We ran PBEsol on triclinic AgAu10Ir (space group P-1, triclinic) and found that its average DOS within approximately ±0.4 eV of the Fermi level is 0.387 states/eV per atom, its isotropic shear modulus μ (Hill approximation) is 32.66 GPa, its VRH Young's modulus is 92.42 GPa, its highest Gamma-point phonon wavenumber of the calculated cell is 170.4 cm⁻¹, its mixing energy relative to IrAu5 and AgAu5 in the C2/m structure is 13.89 meV per atom and its VRH Poisson's ratio is 0.415.
When Pt3NiAl5 (space group P3m1) is calculated with r2SCAN, the average DOS within approximately ±0.4 eV of the Fermi level is 0.505 states/eV per atom.
When Zn substituting for Al (12-fold site) in Ti2Co3Al3 (space group P4mm) (1 in 12) is calculated with r2SCAN+SOC, the average DOS within approximately ±0.4 eV of the Fermi level is 0.583 states/eV per atom.
When a neutral V_Au center in monoclinic AuCrSe4 (space group P2/m, monoclinic) (24-atom host supercell) is calculated with PBEsol, the average DOS within approximately ±0.4 eV of the Fermi level is 0.294 states/eV per atom, the net μ_spin per cell is 0.001 μB and the largest single-site spin moment (m_max) is 2.712 μB.
When a W_Ta center in trigonal K3O9ScTa2 (space group P-3m1, trigonal) (1 out of 6) is calculated with HISS, the average DOS within approximately ±0.4 eV of the Fermi level is 0.411 states/eV per atom.
When a neutral V_Al center in cubic ordered FeGa0.5Al0.5 (space group Fm-3m, cubic) (32-atom host supercell) is calculated with PBEsol, the average DOS within approximately ±0.4 eV of the Fermi level is 0.994 states/eV per atom, the spin polarization near the Fermi level is -35.35 % and the largest single-site spin moment (m_max) is 1.708 μB.
We ran WC on a Gd_Ag center in 3C-Ag (1 out of 27) (remark: doubtful) and found that its average DOS within approximately ±0.4 eV of the Fermi level is 0.382 states/eV per atom and its spin polarization near the Fermi level is -23.72 %.
We ran PBEsol on orthorhombic In3Ni5 (space group Cmmm, orthorhombic) (remark: doubtful: the average over energy may be far from the value at the Fermi level itself, and can even change the other way) and found that its average DOS within approximately ±0.4 eV of the Fermi level is 0.576 states/eV per atom.
We ran PBEsol on tetragonal AgCu2GaS4 (space group I-42m, tetragonal) and found that its average DOS within approximately ±0.4 eV of the Fermi level is 0.581 states/eV per atom.
When a neutral V_Ga center in trigonal AuGa2Pt (space group P-3m1, trigonal) (36-atom host supercell) is calculated with r2SCAN, the average DOS within approximately ±0.4 eV of the Fermi level is 0.325 states/eV per atom.
When tetragonal Ba2Ga4MgZn3 (space group P-4m2, tetragonal) is calculated with OFR2, the average DOS within approximately ±0.4 eV of the Fermi level is 0.514 states/eV per atom.
When a neutral V_Al center in rhombohedral AlCaGaIr (space group R3m, rhombohedral) (52-atom host supercell) is calculated with r2SCAN, the average DOS within approximately ±0.4 eV of the Fermi level is 0.398 states/eV per atom.